Task: estimate the LDA result for FeB-type TiSi (Pnma) (+2.25% biaxial strain in the (001) plane).
Answer: density of states N(E) averaged over approximately E_F ± 0.2 eV 0.324 states/eV per atom

Q: What does r2SCAN give for CeC3O6H3 (R3m, no. 160)?
A: The spin polarisation near the Fermi level is 100 % and the largest local magnetic moment (spin contribution) is 0.963 μB.

Q: What does MS2 give for a sheet of CdPbO2 (-1% biaxial strain in its plane) (remark: doubtful)?
A: The electron affinity (EA) is 2.51 eV.

Q: What does PBEsol give for LaLuO3 (P63/mmc, no. 194)?
A: The θ_D from elastic constants is 373.6 K.

Q: What does r2SCAN give for GeO4Zr (Pmn21, no. 31) (under biaxial strain of +3% in the (100) plane, other dimensions fixed)?
A: The electron band mass is 0.38 m_0.

Task: estimate the PBE result for ordered In0.5Al0.5Te (R-3m, no. 166) (-1.2% strain applied along the [11-20] axis).
Answer: density of states N(E) averaged over approximately E_F ± 0.2 eV 0.179 states/eV per atom, mean Fermi velocity ⟨v_F⟩ 6.825 10⁵ m/s, ΔE vs. the undeformed cell 0.537 meV atom⁻¹ and uniaxial stress (+ tensile, − compressive) -0.531 GPa

Task: estimate the PET-OMat-S (machine-learned potential) result for CoFeMnSn (F-43m, no. 216).
Answer: minimum optical phonon frequency ω_min at the Γ point (imaginary modes negative) 199.9 cm^-1

Q: What does SevenNet-l3i5 (machine-learned potential) give for Co3PdSi8 (Cmmm)?
A: The formation energy per atom is -0.43 eV/atom.